r2SCAN+D3(BJ) predicts that monoclinic Si2H8NO2P [P2_1/c] (remark: doubtful: it relaxed to a cell whose proportions differ from the given one's by over 8%) has a mh* (harmonic average over directions) of 4.981 mₑ.
DFT (PBEsol) predicts that tetragonal GaAsS4 [I-4] (remark: doubtful) has a mh* (harmonic average over directions) of 0.849 mₑ.
r2SCAN meta-GGA predicts that cubic Cs2LiNF6 [Fm-3m] (pressure: 6 GPa) (remark: doubtful) has a mh* (harmonic average over directions) of 4.145 mₑ.
DFT-LDA gives monoclinic Cu3AgCd2Si2S4Te4 [C2] (remark: doubtful: the gap is so narrow that the bands may be inverted) a mh* (harmonic average over directions) of 0.468 mₑ.
HSE06 hybrid DFT predicts that trigonal RbCrS2O8 [P-3] (with the lattice vectors of KCrS2O8) (remark: doubtful) has a mh* (harmonic average over directions) of 7.336 mₑ.
DFT (PBEsol) gives rhombohedral C4Si [R3m] (+2.4% uniaxial deformation along [0001]) a mh* (harmonic average over directions) of 0.556 mₑ, a strain-induced change in total energy of 10.61 meV atom⁻¹ and a tension-positive uniaxial stress of 18.60 GPa.
DFT (PBEsol) gives monoclinic HfGeN2O [Cc] ((001) in-plane biaxial strain of -0.5%) (remark: doubtful) a mh* (harmonic average over directions) of 2.924 mₑ.
r2SCAN meta-GGA gives rhombohedral SrSnZr2O6 [R3] (pressure: 4 GPa) (remark: doubtful) a mh* (harmonic average over directions) of 2.786 mₑ.
LAK gives rhombohedral Ge6SnSe8 [R-3] (shear strain of +2.4% between the [1-100] and [0001] directions) (remark: doubtful) a mh* (harmonic average over directions) of 0.975 mₑ.
WC predicts that Cu2CdSiS4 [I-42m] has a mh* (harmonic average over directions) of 0.503 mₑ.
DFT-LDA predicts that SeO2 [Pmc21] (+2% biaxial strain in the (010) plane, other dimensions held) has a mh* (harmonic average over directions) of 2.003 mₑ, a strain-induced change in total energy of 2.493 meV atom⁻¹ and an average in-plane stress (tensile positive) of 1.730 GPa.
DFT-LDA predicts that tetragonal SrAg2F8 [I422] has a mh* (harmonic average over directions) of 3.005 mₑ.
vdW-DF3-opt1 predicts that RbTl3I4 [Cmmm] (remark: doubtful) has a mh* (harmonic average over directions) of 0.349 mₑ.
DFT (PBEsol) predicts that orthorhombic Ca3Ti2O7 [Imm2] has a mh* (harmonic average over directions) of 1.394 mₑ.
DFT (PBEsol) predicts that NaLaIn2I6 [R3] (-1.5% uniaxial strain along [0001]) has a mh* (harmonic average over directions) of 1.181 mₑ, a strain-induced change in total energy of 0.254 meV atom⁻¹ and a tension-positive uniaxial stress of -0.101 GPa.
DFT (PBEsol) gives monoclinic CsRbO2 [C2] (ordered C2 structure with 62% unlike-atom pairs) a mh* (harmonic average over directions) of 4.658 mₑ and a total-energy difference E − E(ordered C2/c) of 1.511 meV atom⁻¹.